Relaxed structures from a DFT study of one NO molecule in amorphous SiBCN with 8% H (modelled as Si28B24N54C8H10)

They can include metastable forms, forms that only their symmetry keeps from distorting, and reference structures, such as a clean host or a free molecule. Many lattices were held, and may come from another functional. Learned potentials proposed many of the starting structures, and made any amorphous part.

A cell of the film with one added NO (24 B, 8 C, 10 H, 55 N, 1 O and 28 Si atoms, net moment 1 μB), relaxed in r2SCAN+rVV10:
126
Lattice="10.8446 0.0363 -0.2325 0.0377 11.1321 0.0623 -0.2344 0.0622 10.9848" pbc="T T T"
N 6.235 0.509 0.042
N 4.55 4.135 0.08
N 8.009 6.887 0.143
H 8.751 1.009 0.164
B 2.178 7.283 0.241
Si 3.359 2.884 0.344
N 4.058 1.327 0.361
N 8.369 1.874 0.539
C 7.318 4.103 0.526
N 3.6 7.724 0.473
H 0.185 7.785 0.697
B 5.782 4.618 0.829
N 1.139 8.103 0.864
C 1.264 11.139 0.988
B 6.214 9.071 1.272
Si 5.229 0.425 1.427
N 5.735 5.783 1.719
Si 7.257 6.745 1.657
N 5.071 9.853 1.726
Si 1.19 9.511 1.906
N 2.584 2.667 1.961
B 8.059 4.308 1.981
Si 1.512 1.341 2.052
Si 3.915 8.568 2.051
Si 7.753 1.692 2.152
N 6.958 8.329 2.262
N 10.716 6.045 2.354
N 8.201 5.657 2.546
N 8.572 0.287 2.572
N 6.088 1.244 2.628
H 2.718 5.196 2.747
N 2.644 9.391 2.792
N 8.357 3.192 2.874
N 10.809 9.724 2.854
H 8.011 10.667 2.964
Si 10.107 0.131 3.224
N 3.508 4.77 3.229
Si 4.862 5.785 3.208
N 0.325 1.502 3.266
N 4.372 7.427 3.325
O 0.417 5.473 3.483
Si 3.255 3.121 3.559
B 6.705 8.378 3.697
Si 5.336 0.939 4.205
Si 7.631 5.807 4.151
B 2.801 10.01 4.156
C 3.619 0.153 4.443
B 0.626 2.359 4.43
N 6.014 5.155 4.407
N 4.686 2.609 4.457
N 7.396 7.443 4.511
N 5.693 9.086 4.489
Si 8.744 3.357 4.592
B 4.621 8.14 4.591
N 2.02 2.659 4.708
Si 0.059 9.276 4.812
N 8.874 5.052 5.004
H 10.453 7.032 4.978
C 9.995 10.899 5.041
N 10.386 2.77 5.193
N 10.091 7.951 5.214
N 7.276 2.855 5.32
Si 5.756 3.697 5.303
C 1.813 9.146 5.264
N 6.715 11.157 5.266
H 6.982 7.477 5.443
B 6.073 9.895 5.611
Si 2.766 1.34 5.71
H 2.619 4.098 5.657
N 3.95 7.926 5.826
Si 8.392 10.877 5.838
B 2.5 7.906 5.982
H 7.33 2.195 6.083
N 2.884 4.92 6.205
B 9.086 7.998 6.214
N 1.384 0.41 6.285
Si 10.55 1.009 6.323
B 8.915 5.365 6.404
B 2.016 10.201 6.375
N 8.464 9.273 6.596
N 5.079 3.85 6.943
B 1.835 5.62 6.915
N 8.735 6.71 6.92
N 8.832 0.952 6.962
Si 10.671 3.607 6.951
N 5.884 9.435 7.03
N 9.092 4.157 7.226
B 3.881 4.669 7.212
N 2.115 7.042 7.161
Si 4.332 8.815 7.271
N 3.09 10.009 7.315
H 5.691 0.651 7.522
C 3.387 1.844 7.497
B 4.89 2.484 7.463
N 6.035 1.606 7.629
N 0.881 4.835 7.744
N 0.284 2.13 7.872
Si 7.409 9.338 7.897
Si 7.684 1.333 8.216
B 8.175 6.682 8.241
B 3.176 6.813 8.185
Si 3.276 0.157 8.305
B 8.347 4.075 8.457
Si 1.812 2.108 8.632
C 3.47 5.308 8.661
N 4.039 7.877 8.663
N 7.959 5.396 8.912
N 7.7 7.929 8.855
N 7.491 10.773 8.907
N 7.993 2.828 9.179
N 1.894 0.482 9.332
Si 1.826 4.876 9.307
N 4.616 11.016 9.36
B 4.397 5.108 9.909
Si 6.161 10.486 9.942
N 1.961 3.236 9.98
N 5.466 6.081 10.052
Si 4.689 7.663 10.245
B 7.31 7.974 10.238
Si 7.105 5.584 10.343
B 4.712 0.811 10.379
N 1.433 6.138 10.484
B 1.5 0.229 10.592
B 7.696 2.938 10.651
H 0.427 6.098 10.672
C 6.112 8.835 10.705

A cell of the film with one added NO (24 B, 8 C, 10 H, 55 N, 1 O and 28 Si atoms, net moment 1 μB), relaxed in r2SCAN+rVV10:
126
Lattice="10.8446 0.0363 -0.2325 0.0377 11.1321 0.0623 -0.2344 0.0622 10.9848" pbc="T T T"
N 6.248 0.44 0.111
H 8.765 0.949 0.23
N 4.561 4.072 0.151
N 8.016 6.827 0.203
B 2.181 7.21 0.325
N 4.073 1.265 0.43
Si 3.371 2.823 0.42
N 8.376 1.811 0.604
C 7.331 4.043 0.593
N 3.603 7.657 0.55
H 0.186 7.692 0.809
B 5.795 4.553 0.902
N 1.142 8.005 0.976
C 1.338 11.053 1.087
B 6.22 9.005 1.341
Si 5.242 0.359 1.497
Si 7.273 6.678 1.723
N 5.744 5.718 1.786
N 5.076 9.787 1.798
N 2.612 2.601 2.043
B 8.082 4.255 2.047
Si 1.204 9.425 1.994
Si 3.927 8.496 2.128
Si 1.583 1.242 2.175
Si 7.766 1.633 2.219
N 6.967 8.264 2.328
N 8.589 0.229 2.639
N 8.232 5.601 2.603
N 6.1 1.179 2.696
H 2.73 5.145 2.822
N 8.372 3.13 2.941
N 2.655 9.302 2.886
H 8.032 10.594 3.001
N -0.027 9.621 3.163
Si 10.12 0.067 3.298
N 0.351 1.426 3.347
N 3.515 4.716 3.311
Si 4.882 5.718 3.277
N 4.39 7.357 3.399
Si 3.273 3.064 3.635
B 6.711 8.31 3.763
Si 7.662 5.742 4.203
B 2.804 9.94 4.235
Si 5.347 0.88 4.272
C 3.615 0.098 4.504
B 0.64 2.286 4.507
N 4.702 2.548 4.528
N 6.04 5.087 4.469
N 7.404 7.374 4.573
N 5.7 9.017 4.561
Si 8.761 3.294 4.657
B 4.627 8.071 4.665
N 2.032 2.604 4.781
Si 0.06 9.215 4.891
H 10.433 6.966 5.031
N 8.901 4.989 5.068
C 9.997 10.835 5.116
N 10.397 2.699 5.268
N 10.09 7.888 5.283
C 1.811 9.087 5.347
N 6.712 11.098 5.334
N 7.294 2.793 5.39
Si 5.776 3.637 5.372
H 6.984 7.396 5.502
H 2.628 4.035 5.734
B 6.071 9.834 5.675
Si 2.769 1.283 5.785
N 3.947 7.865 5.898
Si 8.391 10.815 5.905
B 2.498 7.846 6.06
H 7.355 2.136 6.155
N 2.891 4.861 6.277
B 9.079 7.933 6.277
N 1.387 0.354 6.357
Si 10.551 0.944 6.4
B 8.924 5.299 6.47
B 2.012 10.144 6.455
N 8.447 9.205 6.653
N 8.832 0.885 7.032
Si 10.677 3.539 7.028
N 5.089 3.792 7.009
B 1.842 5.555 6.992
N 8.731 6.645 6.983
N 5.869 9.381 7.094
N 2.116 6.979 7.237
N 9.099 4.094 7.295
B 3.891 4.611 7.282
Si 4.324 8.755 7.344
N 3.089 9.953 7.39
B 4.896 2.428 7.53
H 5.693 0.592 7.587
C 3.392 1.788 7.565
N 6.038 1.546 7.696
N 0.889 4.767 7.818
N 0.285 2.062 7.954
Si 7.388 9.266 7.95
Si 7.685 1.271 8.283
B 8.166 6.617 8.301
B 3.178 6.75 8.26
Si 3.286 0.103 8.377
B 8.348 4.012 8.523
Si 1.816 2.049 8.712
C 3.478 5.244 8.731
N 4.037 7.817 8.737
N 7.679 7.861 8.911
N 7.956 5.332 8.974
O 10.506 9.525 8.95
N 7.481 10.704 8.96
N 7.996 2.765 9.246
N 1.922 0.434 9.421
Si 1.835 4.813 9.379
N 4.627 10.958 9.428
N 9.969 10.074 9.836
B 4.405 5.046 9.981
Si 6.165 10.418 10.012
N 1.971 3.178 10.057
N 5.47 6.021 10.12
Si 4.69 7.599 10.318
B 7.309 7.911 10.3
B 4.726 0.75 10.449
Si 7.109 5.523 10.408
N 1.434 6.085 10.54
B 1.571 0.177 10.694
B 7.703 2.876 10.719
H 0.419 6.08 10.673
C 6.113 8.77 10.774

A cell of the film with one added NO (24 B, 8 C, 10 H, 55 N, 1 O and 28 Si atoms, net moment 1 μB), relaxed in r2SCAN+rVV10:
126
Lattice="11.104 -0.0794 -0.009 -0.0814 11.1302 0.3757 -0.0096 0.3697 10.8631" pbc="T T T"
Si 5.936 3.827 0.321
N 5.602 5.483 0.301
N 10.893 7.184 0.253
C 2.479 7.533 0.475
N 3.842 10.145 0.513
N 9.078 8.942 0.556
B 8.115 7.819 0.723
N 10.781 3.309 0.756
N 2.266 4.774 0.789
N 10.938 10.317 1.151
H 5.47 5.825 1.26
B 2.197 6.14 1.262
Si 5.73 8.334 1.264
B 9.464 10.145 1.29
C 2.135 1.72 1.381
Si 3.914 2.248 1.397
Si 1.314 3.404 1.439
B 4.815 10.803 1.427
Si 2.927 9.003 1.597
N 8.945 0.023 1.779
Si 10.685 6.45 1.805
N 7.149 7.492 1.805
N 4.612 0.789 1.877
N 6.117 3.346 1.927
B 9.954 3.621 1.929
C 6.005 10.002 1.919
N 9.558 4.999 2.172
N 1.258 6.349 2.386
B 0.465 9.948 2.358
C 4.305 8.199 2.496
N 1.91 10.017 2.612
B 5.056 4.197 2.725
Si 2.076 0.535 2.838
N 3.891 3.36 2.768
N 9.907 7.485 2.828
Si 7.358 10.719 2.882
B 6.969 2.8 2.967
N 9.906 2.616 3.108
B 5.033 9.425 3.11
B 8.464 5.061 3.213
N 5.24 5.459 3.178
Si 10.025 0.105 3.268
B 0.178 2.314 3.337
N 1.149 3.388 3.255
B 9.574 8.771 3.363
N 0.467 0.959 3.476
N 10.644 9.674 3.48
Si 4.912 0.673 3.606
C 6.764 1.22 3.588
N 7.812 3.812 3.599
Si 7.317 7.453 3.596
Si 4.448 6.81 3.72
B 1.49 6.555 3.794
C 8.134 9.069 3.887
Si 2.757 2.946 3.961
B 9.831 6.595 3.973
N 3.187 1.207 4.081
N 8.426 6.173 4.17
N 4.891 10.09 4.407
N 2.832 6.551 4.516
N 8.93 0.105 4.626
Si 9.113 3.122 4.577
C 0.148 6.366 4.635
N 5.859 7.543 4.561
B 7.83 1.116 4.742
H 5.973 4.064 4.997
B 8.112 9.953 5.131
Si 0.632 4.578 5.168
N 2.322 3.891 5.337
Si 5.645 8.94 5.538
N 8.144 2.18 5.66
N 10.244 3.813 5.676
N 5.954 3.571 5.898
Si 2.873 5.434 5.86
H 0.775 9.177 6.132
N 7.093 9.722 6.117
B 7.331 3.191 6.312
Si 0.14 6.924 6.446
N 1.062 0.307 6.651
N 4.345 5.374 6.68
O 0.887 1.449 6.765
N 1.213 5.532 6.769
B 5.08 4.076 6.884
H 8.914 6.699 6.864
N 4.799 8.285 6.87
N 0.719 8.514 6.905
H 7.067 10.233 6.996
Si 9.655 4.499 7.224
N 9.778 6.239 7.153
N 7.991 4.008 7.364
H 4.132 8.88 7.366
Si 4.89 6.727 7.634
H 4.594 1.013 7.856
B 1.048 4.84 8.101
N 5.354 3.527 8.222
N 10.883 4.119 8.46
Si 6.791 4.483 8.55
N 6.324 6.2 8.48
Si 1.173 8.965 8.547
N 4.278 1.247 8.798
N 2.264 5.086 8.827
B 2.439 6.511 8.864
N 3.726 7.047 8.855
N 2.824 9.64 9.006
N 1.251 7.333 9.14
B 4.67 2.605 9.169
H 8.531 7.526 9.605
N 11.018 9.608 9.598
H 9.367 1.412 9.708
N 10.384 1.488 9.67
N 1.786 0.649 9.934
Si 11.012 3.103 9.915
Si 3.178 11.1 9.888
Si 3.722 8.361 9.965
N 1.604 3.048 10.082
N 7.279 3.965 10.112
Si 6.329 6.927 10.082
Si 2.804 4.279 10.21
N 7.968 7.328 10.432
N 5.407 8.397 10.418
Si 0.131 11.242 10.388
H 8.097 4.447 10.498
C 4.374 3.312 10.579
B 1.126 7.594 10.558
B 10.297 8.806 10.676
B 1.886 1.815 10.777

A cell of the film with one added NO (24 B, 8 C, 10 H, 55 N, 1 O and 28 Si atoms, net moment 1 μB), relaxed in r2SCAN+rVV10:
126
Lattice="11.104 -0.0794 -0.009 -0.0814 11.1302 0.3757 -0.0096 0.3697 10.8631" pbc="T T T"
Si 5.936 3.827 0.32
N 5.601 5.482 0.3
N 10.893 7.182 0.255
C 2.479 7.531 0.477
N 3.841 10.144 0.512
N 9.079 8.941 0.556
B 8.115 7.817 0.723
N 10.778 3.305 0.755
N 2.263 4.773 0.787
N 10.937 10.318 1.151
H 5.466 5.825 1.259
B 2.197 6.138 1.263
Si 5.731 8.334 1.264
B 9.463 10.145 1.29
C 2.135 1.719 1.381
Si 3.913 2.247 1.396
Si 1.312 3.402 1.437
B 4.815 10.803 1.425
Si 2.926 9.002 1.597
N 8.944 0.023 1.778
Si 10.685 6.449 1.806
N 7.149 7.492 1.805
N 4.612 0.788 1.876
N 6.117 3.347 1.927
B 9.954 3.619 1.93
C 6.005 10.002 1.918
N 9.558 4.997 2.173
N 1.258 6.347 2.388
B 0.465 9.949 2.358
C 4.305 8.199 2.495
N 1.91 10.017 2.611
B 5.056 4.197 2.724
Si 2.076 0.535 2.837
N 3.891 3.361 2.765
N 9.907 7.485 2.828
Si 7.358 10.719 2.882
B 6.969 2.801 2.967
N 9.905 2.615 3.11
B 5.033 9.425 3.109
B 8.464 5.06 3.215
N 5.239 5.459 3.179
Si 10.024 0.105 3.268
B 0.178 2.313 3.338
N 1.148 3.387 3.254
B 9.573 8.771 3.362
N 0.467 0.958 3.475
N 10.643 9.674 3.48
Si 4.912 0.673 3.605
C 6.763 1.221 3.588
N 7.812 3.813 3.6
Si 7.317 7.453 3.597
Si 4.448 6.811 3.721
B 1.491 6.557 3.795
C 8.133 9.069 3.886
Si 2.757 2.947 3.958
B 9.831 6.597 3.975
N 3.187 1.208 4.079
N 8.426 6.173 4.17
N 4.891 10.091 4.406
N 2.832 6.554 4.517
N 8.928 0.106 4.624
Si 9.112 3.122 4.578
C 0.149 6.369 4.636
N 5.859 7.543 4.562
B 7.829 1.116 4.741
H 5.974 4.066 4.997
B 8.111 9.953 5.13
Si 0.633 4.578 5.167
N 2.325 3.894 5.334
Si 5.645 8.94 5.538
N 8.145 2.18 5.661
N 10.241 3.82 5.675
N 5.954 3.572 5.897
Si 2.874 5.436 5.86
H 0.769 9.183 6.14
N 7.093 9.723 6.117
B 7.331 3.192 6.312
Si 0.142 6.927 6.447
O 1.034 0.318 6.68
N 0.936 1.479 6.741
N 4.345 5.375 6.679
N 1.214 5.533 6.769
B 5.08 4.077 6.884
H 8.915 6.704 6.865
N 4.799 8.286 6.87
N 0.722 8.516 6.91
H 7.067 10.234 6.996
Si 9.655 4.503 7.224
N 9.779 6.244 7.155
N 7.991 4.01 7.364
H 4.131 8.88 7.366
Si 4.891 6.727 7.634
H 4.59 1.013 7.853
B 1.048 4.838 8.101
N 5.353 3.526 8.222
N 10.882 4.121 8.461
Si 6.791 4.483 8.55
N 6.325 6.2 8.48
Si 1.175 8.954 8.555
N 4.277 1.246 8.797
N 2.268 5.081 8.824
B 2.441 6.506 8.865
N 3.727 7.046 8.855
N 2.821 9.637 9.007
N 1.251 7.324 9.144
B 4.67 2.603 9.168
H 8.532 7.524 9.606
N 11.021 9.605 9.599
H 9.367 1.41 9.701
N 10.384 1.486 9.664
N 1.785 0.649 9.933
Si 11.011 3.102 9.912
Si 3.177 11.098 9.887
Si 3.722 8.359 9.966
N 1.602 3.048 10.084
N 7.279 3.965 10.112
Si 6.329 6.926 10.083
Si 2.805 4.277 10.21
N 7.968 7.327 10.432
N 5.408 8.396 10.418
Si 0.132 11.24 10.388
H 8.096 4.447 10.498
C 4.373 3.31 10.579
B 1.126 7.589 10.562
B 10.299 8.804 10.677
B 1.885 1.814 10.777

A cell of the film with one added NO (24 B, 8 C, 10 H, 55 N, 1 O and 28 Si atoms, net moment 1 μB), relaxed in r2SCAN+rVV10:
126
Lattice="11.104 -0.0794 -0.009 -0.0814 11.1302 0.3757 -0.0096 0.3697 10.8631" pbc="T T T"
Si 5.941 3.821 0.311
N 5.603 5.477 0.288
N 10.894 7.179 0.251
C 2.481 7.534 0.469
N 3.847 10.149 0.491
N 9.079 8.936 0.554
B 8.117 7.813 0.718
N 10.785 3.313 0.752
N 2.271 4.774 0.783
N 10.94 10.306 1.149
H 5.463 5.82 1.246
B 2.201 6.138 1.257
Si 5.735 8.326 1.257
B 9.467 10.138 1.291
C 2.136 1.715 1.375
Si 3.915 2.243 1.387
Si 1.318 3.402 1.431
B 4.824 10.805 1.406
Si 2.931 9.007 1.584
N 8.954 0.019 1.779
Si 10.687 6.446 1.802
N 7.151 7.484 1.799
N 4.62 0.786 1.862
N 6.125 3.348 1.919
B 9.959 3.62 1.926
C 6.013 9.999 1.901
N 9.561 4.997 2.17
N 1.261 6.347 2.381
B 0.47 9.942 2.355
C 4.309 8.199 2.483
N 1.916 10.015 2.604
B 5.061 4.195 2.715
Si 2.079 0.533 2.833
N 3.897 3.356 2.759
N 9.909 7.482 2.824
Si 7.364 10.717 2.876
B 6.974 2.799 2.96
N 9.912 2.613 3.104
B 5.037 9.424 3.098
N 1.154 3.384 3.248
B 8.468 5.058 3.211
N 5.239 5.458 3.168
Si 10.031 0.099 3.269
B 0.183 2.31 3.333
B 9.577 8.768 3.359
N 0.472 0.955 3.478
N 10.651 9.668 3.48
Si 4.917 0.673 3.593
C 6.767 1.219 3.579
N 7.817 3.809 3.595
Si 7.32 7.449 3.591
Si 4.45 6.809 3.712
B 1.494 6.555 3.789
C 8.136 9.066 3.879
Si 2.764 2.943 3.954
B 9.833 6.594 3.97
N 3.195 1.204 4.069
N 8.428 6.17 4.167
N 4.899 10.089 4.391
N 2.835 6.552 4.509
N 8.929 0.102 4.618
Si 9.118 3.116 4.573
C 0.152 6.367 4.631
N 5.861 7.541 4.553
B 7.831 1.112 4.735
H 5.98 4.069 4.989
B 8.113 9.95 5.123
Si 0.637 4.576 5.161
N 2.326 3.89 5.33
Si 5.649 8.939 5.529
N 8.145 2.177 5.654
N 10.252 3.807 5.671
N 5.959 3.574 5.889
Si 2.876 5.433 5.853
H 0.777 9.187 6.136
N 7.094 9.721 6.109
B 7.335 3.189 6.303
Si 0.144 6.927 6.442
N 4.348 5.374 6.671
N 1.219 5.535 6.764
B 5.083 4.077 6.875
H 8.919 6.696 6.862
N 4.799 8.286 6.859
N 0.721 8.523 6.909
H 7.072 10.225 6.991
N 9.785 6.237 7.149
Si 9.662 4.494 7.219
N 7.996 4.007 7.356
H 4.134 8.883 7.356
Si 4.892 6.728 7.624
H 4.544 1.034 7.821
B 1.056 4.837 8.095
N 5.357 3.525 8.213
N 10.892 4.114 8.454
Si 6.794 4.482 8.539
N 6.326 6.2 8.469
Si 1.172 8.943 8.557
N 4.236 1.265 8.767
N 2.276 5.079 8.818
N 3.728 7.051 8.845
B 2.446 6.504 8.86
N 2.812 9.64 8.995
N 1.252 7.316 9.141
B 4.659 2.606 9.154
O 6.991 11.102 9.296
H 8.53 7.531 9.596
N 11.021 9.603 9.595
N 10.377 1.49 9.693
H 9.367 1.417 9.839
N 1.777 0.649 9.926
N 7.142 0.642 9.874
Si 11.015 3.102 9.913
Si 3.168 11.106 9.869
Si 3.723 8.364 9.957
N 1.607 3.05 10.082
N 7.284 3.966 10.101
Si 6.33 6.924 10.072
Si 2.81 4.276 10.205
N 7.968 7.328 10.422
N 5.409 8.394 10.411
Si 0.125 11.241 10.386
H 8.101 4.45 10.487
C 4.377 3.307 10.571
B 1.127 7.585 10.559
B 10.299 8.802 10.674
B 1.883 1.813 10.77

A cell of the film with one added NO (24 B, 8 C, 10 H, 55 N, 1 O and 28 Si atoms, net moment 1 μB), relaxed in r2SCAN+rVV10:
126
Lattice="11.104 -0.0794 -0.009 -0.0814 11.1302 0.3757 -0.0096 0.3697 10.8631" pbc="T T T"
Si 5.94 3.835 0.316
N 5.602 5.492 0.293
N 10.9 7.185 0.254
C 2.485 7.54 0.473
N 3.849 10.153 0.497
N 9.085 8.94 0.561
B 8.122 7.819 0.724
N 10.784 3.314 0.754
N 2.269 4.78 0.786
N 10.94 10.322 1.146
H 5.469 5.832 1.254
B 2.204 6.145 1.261
Si 5.736 8.332 1.27
B 9.467 10.149 1.289
C 2.139 1.723 1.378
Si 3.917 2.252 1.392
Si 1.317 3.408 1.434
B 4.821 10.808 1.416
Si 2.931 9.012 1.589
N 8.949 0.031 1.773
Si 10.691 6.453 1.806
N 7.153 7.489 1.803
N 4.62 0.793 1.867
N 6.124 3.357 1.923
B 9.959 3.624 1.929
C 6.009 10.004 1.915
N 9.565 5.002 2.174
N 1.265 6.355 2.386
B 0.469 9.954 2.351
C 4.307 8.204 2.49
N 1.915 10.023 2.604
B 5.06 4.202 2.72
Si 2.08 0.54 2.835
N 3.897 3.363 2.764
N 9.913 7.488 2.827
Si 7.363 10.726 2.877
B 6.974 2.808 2.964
N 9.911 2.618 3.107
B 5.037 9.43 3.105
B 8.471 5.065 3.215
N 5.24 5.465 3.172
Si 10.028 0.112 3.264
B 0.184 2.318 3.337
N 1.154 3.392 3.251
B 9.577 8.776 3.355
N 0.473 0.963 3.479
N 10.647 9.68 3.474
Si 4.916 0.678 3.599
C 6.766 1.227 3.583
N 7.818 3.817 3.599
Si 7.322 7.456 3.596
Si 4.45 6.815 3.717
B 1.496 6.563 3.794
C 8.137 9.074 3.875
Si 2.763 2.95 3.959
B 9.836 6.602 3.974
N 3.194 1.211 4.072
N 8.431 6.178 4.171
N 4.896 10.095 4.4
N 2.836 6.559 4.515
N 8.93 0.11 4.617
Si 9.119 3.123 4.577
C 0.154 6.375 4.635
N 5.862 7.548 4.556
B 7.831 1.119 4.738
H 5.98 4.073 4.994
B 8.116 9.957 5.12
Si 0.638 4.585 5.165
N 2.326 3.897 5.335
Si 5.651 8.945 5.533
N 8.147 2.183 5.658
N 10.252 3.816 5.675
N 5.96 3.58 5.895
Si 2.878 5.44 5.858
H 0.783 9.196 6.138
N 7.099 9.723 6.104
B 7.336 3.196 6.308
Si 0.147 6.936 6.445
N 4.35 5.382 6.677
N 1.22 5.544 6.768
B 5.086 4.084 6.881
H 8.921 6.707 6.865
N 4.803 8.292 6.864
N 0.725 8.532 6.912
H 7.091 10.191 7.006
Si 9.663 4.505 7.221
N 9.786 6.247 7.152
N 7.998 4.015 7.36
H 4.145 8.893 7.365
Si 4.896 6.736 7.628
H 4.564 1.036 7.839
B 1.056 4.847 8.099
N 5.36 3.535 8.219
N 10.892 4.126 8.457
Si 6.798 4.489 8.546
N 6.33 6.208 8.474
Si 1.176 8.95 8.56
N 4.246 1.274 8.78
N 2.278 5.087 8.821
B 2.451 6.511 8.864
N 3.733 7.058 8.852
N 2.816 9.649 8.999
N 1.256 7.324 9.144
B 4.665 2.616 9.162
N 6.744 10.592 9.194
H 8.534 7.541 9.601
N 11.023 9.609 9.597
H 9.364 1.419 9.729
N 10.381 1.496 9.671
N 1.781 0.656 9.93
Si 11.014 3.109 9.912
Si 3.173 11.114 9.874
Si 3.724 8.375 9.961
O 7.072 11.368 10.004
N 1.606 3.056 10.085
N 7.285 3.979 10.109
Si 6.337 6.931 10.075
Si 2.81 4.283 10.209
N 7.973 7.335 10.428
N 5.416 8.407 10.416
Si 0.127 11.249 10.383
H 8.102 4.463 10.496
C 4.378 3.319 10.577
B 1.132 7.591 10.562
B 10.304 8.808 10.679
B 1.885 1.82 10.774

A cell of the film with one added NO (24 B, 8 C, 10 H, 55 N, 1 O and 28 Si atoms, net moment 1 μB), relaxed in r2SCAN+rVV10:
126
Lattice="11.104 -0.0794 -0.009 -0.0814 11.1302 0.3757 -0.0096 0.3697 10.8631" pbc="T T T"
Si 5.933 3.847 0.328
N 5.622 5.503 0.314
N 10.894 7.184 0.253
C 2.479 7.522 0.482
N 9.086 8.947 0.548
N 3.82 10.119 0.545
N 10.762 3.304 0.744
B 8.12 7.827 0.717
N 2.238 4.778 0.783
N 10.946 10.327 1.139
H 5.503 5.843 1.276
B 2.186 6.137 1.266
Si 5.731 8.337 1.256
B 9.47 10.152 1.277
C 2.126 1.72 1.352
Si 3.906 2.256 1.4
Si 1.295 3.399 1.422
B 4.8 10.803 1.435
Si 2.92 8.983 1.613
N 8.943 0.026 1.763
Si 10.68 6.449 1.804
N 7.153 7.501 1.798
N 4.605 0.794 1.878
N 6.106 3.346 1.927
B 9.941 3.62 1.922
C 6.001 10.006 1.906
N 9.552 5 2.168
B 0.461 9.946 2.35
N 1.253 6.352 2.392
C 4.312 8.183 2.492
N 1.903 10.007 2.615
B 5.05 4.197 2.725
Si 2.062 0.54 2.802
N 3.875 3.377 2.761
N 9.9 7.486 2.822
Si 7.35 10.736 2.864
B 6.967 2.8 2.959
N 9.89 2.616 3.102
B 5.034 9.42 3.09
N 1.131 3.392 3.235
B 8.46 5.063 3.213
N 5.248 5.453 3.186
Si 10.016 0.108 3.255
B 0.164 2.316 3.323
B 9.565 8.773 3.353
N 0.456 0.961 3.452
N 10.633 9.676 3.466
Si 4.909 0.675 3.625
C 6.773 1.222 3.563
N 7.802 3.818 3.598
Si 7.317 7.452 3.592
Si 4.452 6.802 3.722
B 1.49 6.56 3.797
Si 2.733 2.95 3.94
C 8.127 9.07 3.881
N 3.151 1.222 4.023
B 9.829 6.604 3.973
N 8.426 6.176 4.17
N 4.886 10.073 4.381
N 2.834 6.547 4.517
N 8.924 0.108 4.614
Si 9.102 3.124 4.572
C 0.146 6.381 4.637
N 5.863 7.529 4.564
B 7.825 1.119 4.726
H 5.952 4.055 5.009
B 8.103 9.961 5.116
Si 0.622 4.588 5.166
N 2.304 3.889 5.327
Si 5.639 8.928 5.524
N 8.134 2.179 5.654
N 10.235 3.82 5.669
N 5.941 3.559 5.909
Si 2.87 5.425 5.858
N 4.884 0.655 6.107
H 0.796 9.194 6.142
N 7.076 9.735 6.102
B 7.324 3.185 6.313
O 3.845 0.216 6.403
Si 0.143 6.939 6.447
N 4.336 5.357 6.692
N 1.209 5.539 6.764
H 8.915 6.71 6.848
B 5.072 4.06 6.906
N 4.799 8.276 6.865
N 0.737 8.53 6.915
H 7.073 10.208 7.001
N 9.777 6.253 7.149
Si 9.649 4.509 7.216
N 7.988 4.011 7.36
H 4.137 8.867 7.373
Si 4.888 6.717 7.634
B 1.042 4.844 8.095
H 4.932 0.923 8.152
N 5.364 3.509 8.241
N 10.876 4.127 8.451
N 6.322 6.195 8.482
Si 6.795 4.479 8.555
Si 1.187 8.949 8.567
N 2.263 5.086 8.814
B 2.441 6.507 8.861
N 3.727 7.044 8.857
N 4.387 1.222 8.956
N 2.829 9.635 9.028
N 1.252 7.322 9.146
B 4.689 2.617 9.234
H 8.538 7.539 9.598
N -0.071 9.689 9.604
H 9.371 1.403 9.7
N 10.387 1.488 9.655
N 1.797 0.669 9.892
Si 11.001 3.107 9.902
Si 3.196 11.092 9.921
Si 3.723 8.352 9.975
N 1.593 3.064 10.066
N 7.276 3.969 10.121
Si 6.336 6.935 10.078
Si 2.791 4.295 10.209
N 7.973 7.34 10.422
N 5.41 8.405 10.409
Si 0.143 11.249 10.374
H 8.095 4.447 10.509
C 4.356 3.358 10.599
B 1.128 7.582 10.566
B 1.885 1.83 10.747
B 10.305 8.809 10.673
